Q: What does HSE06@PBE give for K4ZnP2 (R-3m)?
A: The calculated smallest direct gap is 1.641 eV.

Task: estimate the LDA result for Ge₂OF₂ (C2/m) (-1.5% biaxial strain in the (001) plane, other dimensions held).
Answer: calculated smallest direct gap 3.195 eV